Calculated properties

## AsGa (space group #216), Be on Ga's site at the As core of the Frank partial of vacancy type, b = 1/3⟨111⟩, ξ = ⟨110⟩, SF plane (111), best core geometry from the search, supercell length 16.0 Å per defect along the line
HSE06 on r²SCAN geometries results
remark: not checked against measurements; includes the potential of a charged line, which depends on the cell
transition level above the bulk valence band (+1/-1, at the core): 0.61 eV